Task: estimate the PBEsol result for Pb3MgS4 (Cmmm).
Answer: VRH shear modulus G 33.15 GPa, polycrystalline Young's modulus (Hill) 84.66 GPa, median optical excitation energy 3.192 eV, ν (Hill average) 0.277, longitudinal acoustic velocity (polycrystalline average) 3.985 km s⁻¹ and polycrystalline transverse sound velocity 2.213 km s⁻¹

Q: What does PET-OMAD-S+D3(BJ) (machine-learned potential) give for C4Cl3CoO4Pb (R3)?
A: The elastic stiffness c44 is 2.44 GPa and the ν (Hill average) is 0.306.

Q: What does GFN1-xTB (tight binding) give for B3 BeTe (+4.5% shear strain between [110] and [001])?
A: The total energy per atom referenced to zero strain is 10.10 meV per atom and the shear stress τ is 3.362 GPa.

Task: estimate the M11 result for HfK2Br5I (I4mm) (on the lattice of Tl2HfBr5I).
Answer: calculated energy gap 8.72 eV

Task: estimate the HSE06 result for Si7Ge2Sn5 (R3m).
Answer: calculated lowest direct band-gap energy E_dir 0.393 eV

Task: estimate the MACE-MPA-0 (machine-learned potential) result for GaY2MgO (P4/mmm).
Answer: VRH shear modulus G 51.56 GPa, polycrystalline Young's modulus (Hill) 128.1 GPa, elastic stiffness c11 157.8 GPa, elastic stiffness c12 44.40 GPa, elastic stiffness c13 53.16 GPa and elastic stiffness c33 130.5 GPa

Task: estimate the OFR2 result for VNi7 (I4/mmm).
Answer: density of states N(E) averaged over approximately E_F ± 0.2 eV 1.268 states/eV per atom

Q: What does HISS give for CS2 (P42/mnm) (remark: doubtful)?
A: The hole effective mass (harmonic mean over directions) is 1.101 m_0.